DFT results

According to DFT-r2SCAN, triclinic S4O11 (P1) has a net magnetic moment of 0.00 μB/atom.
According to DFT-r2SCAN, monoclinic Ag2Al6AsP3S4 (Pm) has a net magnetic moment of 0.00 μB/atom.
According to HSE06+D3, WSeS (P-3m1) has a net magnetic moment of 0.00 μB/atom.
According to DFT-r2SCAN, orthorhombic LaNb3O9 (Pna21) has a net magnetic moment of 0.00 μB/atom.
At the r²SCAN+rVV10 level, orthorhombic ZnVO3F (Pca21) shows a net magnetic moment of 0.00 μB/atom.
At the r²SCAN+rVV10 level, trigonal Ca2HgSn3As2Se2 (P-3m1) shows a net magnetic moment of 0.00 μB/atom.
At the DFT-r2SCAN level, tetragonal silica (I-42d) shows a net magnetic moment of 0.00 μB/atom.
At the r²SCAN+U level, orthorhombic ferric titanate (Cmcm) shows a net magnetic moment of 0.00 μB/atom.
According to DFT-r2SCAN, tetragonal VCu (P4/nmm) has a net magnetic moment of 0.00 μB/atom.
At the DFT-r2SCAN level, Bi2Ti2O7 (Fd-3m) shows a net magnetic moment of 0.00 μB/atom.
At the DFT-r2SCAN level, cubic ScZr7C8 (Fm-3m) shows a net magnetic moment of 0.00 μB/atom.
At the DFT-r2SCAN level, triclinic Co4Sc3Cr2V3O16 (P1) shows a net magnetic moment of 0.00 μB/atom.
According to DFT-r2SCAN, Mg3Sc2Al8Te8S10 (R-3m) has a net magnetic moment of 0.00 μB/atom.
At the r²SCAN+rVV10 level, NaTl2Cd(PO4)3 (C2/c) shows a net magnetic moment of 0.00 μB/atom.
At the DFT-HSE06 level, tetragonal AgHfSbSe4 (P4122) shows a net magnetic moment of 0.00 μB/atom.
At the DFT-PBEsol level, orthorhombic NiGa16Sn7O40 (Pmm2) shows a net magnetic moment of 0.00 μB/atom.
According to r²SCAN+rVV10, tetragonal thallium gallium diselenide (P-4m2) has a net magnetic moment of 0.00 μB/atom.
According to DFT-r2SCAN, monoclinic Sc2Hf7N10 (C2/m) has a net magnetic moment of 0.00 μB/atom.
At the r²SCAN+U level, Bi4CrWO12 (C2) shows a net magnetic moment of 0.00 μB/atom.
At the r²SCAN+U level, PdTi16V7O40 (P-1) (remark: the magnetic order is undecided) shows a net magnetic moment of 0.00 μB/atom.
At the r²SCAN+rVV10 level, tetragonal AgBSe2 (I-42d) shows a net magnetic moment of 0.00 μB/atom.
At the r²SCAN+U level, tetragonal NaCaMg4Cr4Si5O20(AsO4) (I-4c2) shows a net magnetic moment of 0.00 μB/atom.
According to DFT-r2SCAN, BaAlGe (P-6m2) has a net magnetic moment of 0.00 μB/atom.
According to DFT-r2SCAN, hexagonal AlTaN2 (P63/mmc) has a net magnetic moment of 0.00 μB/atom.
According to DFT-r2SCAN, CsPd15S2 (P-3) (remark: the magnetic order is undecided) has a net magnetic moment of 0.14 μB/atom.
At the r²SCAN+rVV10 level, BaBeO2 (Cmce) shows a net magnetic moment of 0.00 μB/atom.
At the r²SCAN+U level, orthorhombic dibarium ferrite (Imma) shows a net magnetic moment of 0.00 μB/atom.
According to r²SCAN+rVV10, tetragonal PbGeO4 (I41/a) has a net magnetic moment of 0.00 μB/atom.
At the DFT-PBEsol level, hexagonal Ti36SnSi17N18 (P-6m2) shows a net magnetic moment of 0.00 μB/atom.
According to r²SCAN+rVV10, cubic Mg6GeSe8 (Fm-3m) has a net magnetic moment of 0.00 μB/atom.
According to DFT-r2SCAN, cubic CsVN2 (Fd-3m) has a net magnetic moment of 0.00 μB/atom.
According to DFT-r2SCAN, monoclinic Na6Mg3Ge4Se12 (P2) has a net magnetic moment of 0.00 μB/atom.